Computed values

Co2NiSi6 (I4/mmm) | DFT-PBEsol | lowest zone-center optical phonon frequency (negative if imaginary): 154.1 1/cm